DFT results

1. Ir1 Si1 [Pnma, No. 62], Au replacing Ir: DFT-r2SCAN Au Bader charge -0.70 e, μ(Au) 0 μB, defect relaxation volume 4.3 Å^3, minimum Au-Si distance 2.51 Å, minimum Au-Ir distance 2.78 Å
2. Ir1 O2 [P4_2/mnm, No. 136], Au replacing Ir: DFT-r2SCAN Au Bader charge 1.45 e, μ(Au) 0.38 μB, defect relaxation volume 4.5 Å^3, minimum Au-O distance 1.99 Å
3. VN [P-6m2], Au on N's site: DFT-r2SCAN Au Bader charge -0.70 e, μ(Au) 0 μB, defect relaxation volume 18.2 Å^3, minimum Au-V distance 2.30 Å, minimum Au-N distance 2.67 Å
4. W2N [I41/amd], Au migration by the interstitial mechanism: DFT-r2SCAN Bader charge on Au in the most stable configuration -0.97 e, magnetic moment of the gold atom in the minimum-energy configuration 0 μB, defect relaxation volume in the ground state 26.7 Å^3, closest Au-W contact in the lowest-energy structure 2.41 Å, closest Au-N contact in the lowest-energy structure 2.86 Å